r2SCAN predicts that an O atom (bonded to 2 In and 1 Ga; 3.13 Å from the defect) at an O vacancy holding one H (charge -1; as H on metal; the missing O was bonded to 2 In and 1 Ga; nearest metals Ga at 1.5 Å, In at 1.8 Å, In at 2.3 Å, Zn at 3.1 Å and Zn at 3.2 Å) in a-InGaZnO4 model prepared by cooling at 3 K/ps (remark: not checked against measurements; a learned potential made the glass; it may ionize in a larger cell; metals trap two of the electrons, and in HSE06 such forms are almost never as stable as charge +1; without the cell's charged background, about 0.2 eV higher per unit of positive charge; with the core hole its sign may differ) has a ΔE_B(O 1s, initial state) with respect to the pristine-film O average of -0.14 eV and a defect-induced initial-state shift in the O 1s binding energy of the same atom of -0.14 eV.